We ran DD-PBE0 on HSE06 geometries on a defect pair of substitutional N on the O site and substitutional Si on the Hf site in HfO₂ [Pca2₁, no. 29] (charge 0, spin 1/2, on the O site with 3 Hf at a mean 2.10 Å, about C1 symmetry, nucleus: O with 4 Hf at 2.11 to 2.27 Å, 2.88 Å from the atom with the most spin) (remark: this charge is never the stable one; the electron may be partly the host's own) and found that its isotropic ¹⁷O hyperfine constant A_iso is -6.39 MHz, its uniaxial hyperfine constant b of the oxygen-17 nucleus (A∥ = a + 2b) is -2.95 MHz, its electric quadrupole interaction constant eQV_zz/h of O-17 is -1.57 MHz and its atomic spin population (Voronoi partitioning) is 0.017 electrons.